Calculated properties

| compound | space group | method | result |
|---|---|---|---|
| GaP–GaAs alloy (38% GaAs) doped with Be to 10^19.3 cm⁻³, grown at 720 °C, anion share 1 and a hydrogen partial pressure of 10^−1 bar, with a post-growth anneal at 550 °C | - | r2SCAN | log10 of the free hole concentration p in cm⁻³ 19.30; acceptor level above the valence band maximum 0.0320 eV; chemical-potential supersaturation 0.114 eV |
| Zn5TeSe4 | I-4m2 | r2SCAN+rVV10 | formation enthalpy -0.8 eV per atom |
| orthorhombic Fe₅AlSi₄ | Immm | r2SCAN meta-GGA | average volume per atom 10 Å³ per atom |
| orthorhombic LuSbO₄ | Cmmm | r2SCAN+rVV10 | theoretical energy band gap 2.0 eV |